At the DFT-LDA level, Al$_4$As$_3$Sb (R3m) shows a mean electron effective mass of 0.35 m_e.

According to PET-OMat-S (machine-learned potential), Pd$_4$ZnPb (P-6m2) has a lowest optical phonon at the zone centre (negative if imaginary) of -34.14 cm⁻¹.

According to DFT (PBE), PbZrO$_3$ (I4/m) has a formation energy of -2.5 eV/atom.

According to DFT (PBE), GaAlAsSb (Pmm2) has a lowest optical phonon at the zone centre (negative if imaginary) of 66.93 cm⁻¹.

At the MACE-MPA-0 (machine-learned potential) level, CdHgSeTe (I-4m2) shows a volume of 34 Å³/atom.

According to r2SCAN meta-GGA, CdHgZn$_2$S$_4$ (Cm) has a lattice constant a of 14.90 Å, a lattice constant b of 3.967 Å, a lattice constant c of 6.864 Å, a density of 5.273 g/cm³, a mean distance to the nearest neighbour of 2.386 Å and a β of the conventional cell of 117.4 °.

According to PBE0, Ga3Al2As5 (I-4m2) has a theoretical band gap of 2.0 eV. When Al0.40Ga0.60As (alloy, F-43m) is measured, the band gap is 1.92 eV (film, 296 K, band-edge photoluminescence peak energy, composition by AES).

At the rSCAN level, ZrMoS4 (P-6m2) (+1.6% uniaxial strain along [0001]) shows a theoretical band gap of 0.0 eV.